Simulation summary

LDA gives a two-dimensional crystal of TiGeS2Se2 (remark: doubtful: it includes the strain energy of another functional's geometry) a ΔE_mix vs. isostructural 2D TiSSe and 2D GeSSe of 28.36 meV/atom.